compound	space group	theory	shear modulus [GPa]	Young's modulus [GPa]	experiment
magnesium metasilicate	Pbcn	DFT (r2SCAN)	70	174	shear modulus = 63 GPa (protoenstatite, 298 K, isotropic average); MgSiO3 (phase not stated): Young's modulus = 90 GPa (ceramic)
FeTi15S32	C2	DFT (r2SCAN)	32	79	-
uranyl molybdate	P21/c	r2SCAN+rVV10	23	54	-
eta-AuSn4	Ccce	DFT (r2SCAN)	16	45	AuSn4 (Aea2): Young's modulus = 71.1 GPa (bulk specimen, resonance)
Th-Ni-Rh compound Th2Ni5Rh5	Pmmm	DFT (r2SCAN)	77	204	-
platinum selenide (Pt5Se4)	P21/c	DFT (r2SCAN)	54	144	-
Zr-Au compound Zr3Au	Pm-3m	DFT (r2SCAN)	13	36	-
Pd2Sb3Te	P-3m1	r2SCAN+rVV10	20	54	-